{"formula": "Ho₄Mn₃RuSi₄", "sg": "Pm, #6", "xc": "r2SCAN meta-GGA", "E_f [eV/atom]": -0.71}
{"formula": "calcite (CaCO₃)", "experimental value": "shear modulus = 30.7 GPa (calcite, isotropic mean value for mineral), Young's modulus = 85 GPa (calcite)", "xc": "r2SCAN+rVV10", "shear modulus [GPa]": 34, "Young modulus [GPa]": 90}
{"formula": "KDy(CO₃)₂", "sg": "C2/c, #15", "xc": "BSE on r2SCAN", "linear dichroism in O K-edge XAS [Mb]": 3.45, "BSE depth of the lowest-energy O K-edge XAS peak below the CBM [eV]": 3.1}
{"formula": "Fe7Al", "sg": "Im-3m", "xc": "r2SCAN meta-GGA", "magnetic moment per atom [μB per atom]": 2.24}
{"formula": "Ni₂N", "sg": "P4/mmm, #123", "xc": "r2SCAN meta-GGA", "bulk modulus [GPa]": 248}
{"formula": "BaTa₂O₆", "sg": "Fm-3m, #225", "xc": "r2SCAN with the gap of HSE06, with independent particles", "max. principal optical refractive index extrapolated to zero photon energy": 2.14, "single-oscillator energy E_0 [eV]": 7.6}
{"formula": "Hf₄ZrN₄", "sg": "I4/m, #87", "xc": "r2SCAN meta-GGA", "cell volume per atom [A^3/atom]": 13.0}
{"formula": "ScNi₂Si₃", "sg": "I4/mmm, #139", "xc": "r2SCAN meta-GGA", "bulk modulus [GPa]": 150}